Simulation summary

Sn6Au2Mn (No. 71) by DFT (r2SCAN) => site moments (Mn) 3.79 μB
HfZr2Se6 (P-31m) by r²SCAN+rVV10 => shear modulus 24.2 GPa, Young's modulus 58.9 GPa, Poisson ratio 0.22, density 6.04 g/cm³, hydrostatic bulk modulus 28.7 GPa, universal anisotropy index 3.4
NiCoB (No. 43) by DFT (r2SCAN) => field gradient Vzz (Co) 2.83 ×10²¹ V/m², field gradient's asymmetry (Co) 0.75, quadrupole coupling size (Co) 28.8 MHz, highest NQR line (Co) 5.79 MHz, field gradient Vzz (Ni) -1.06 ×10²¹ V/m², field gradient's asymmetry (Ni) 0.93
CaMg2Rh3O8 (R3m) by DFT (r2SCAN) => plasma frequency 0.34 eV, rms Fermi velocity 1.06 ×10⁵ m/s, resistivity times mean free path 451 ×10⁻¹⁶ Ω m², lowest plasma frequency 0.05 eV, highest plasma frequency 0.42 eV, resistivity times mean free path along best axis 303 ×10⁻¹⁶ Ω m²
Hg3GeS2F6 (C2/m) by DFT (r2SCAN) => calculated band gap 3.3 eV
ZnRh2NiBa4 (No. 187) by r²SCAN+rVV10 => energy of formation -0.2 eV per atom
Bi6PtNi2 (No. 162) by r²SCAN+rVV10 => quadrupole coupling size (Bi) 307 MHz, highest NQR line (Bi) 50.6 MHz
Sc4CN (No. 10) by DFT (r2SCAN) => field gradient Vzz (C) 0.61 ×10²¹ V/m², field gradient's asymmetry (C) 0.33, field gradient Vzz (N) -0.57 ×10²¹ V/m², field gradient's asymmetry (N) 0.76, quadrupole coupling size (N) 0.284 MHz, highest NQR line (N) 0.266 MHz
ZnCuCa (No. 44) by DFT (r2SCAN) => field gradient Vzz (Cu) 1.31 ×10²¹ V/m², field gradient's asymmetry (Cu) 0.67, quadrupole coupling size (Cu) 6.96 MHz, highest NQR line (Cu) 3.73 MHz, field gradient Vzz (Zn) 1.77 ×10²¹ V/m², field gradient's asymmetry (Zn) 0.28
RhFe2Zr3 (No. 123) by DFT (r2SCAN) => energy of formation -0.3 eV per atom
TaHf2N4 (No. 227) by DFT (r2SCAN) => reflectance (450 nm) 21 %, reflectance (550 nm) 14 %, reflectance (633 nm) 9 %, reflectance (650 nm) 10 %
SrZnSn (P63/mmc) by DFT (r2SCAN) (remark: metallic, and in good metals electrons carry most of the heat) => bulk over shear modulus 1.40, longitudinal sound speed 4.00 km/s, transverse sound speed 2.42 km/s, mean sound speed 2.67 km/s, Debye temperature 261 K, minimum lattice thermal conductivity 0.53 W/(m K)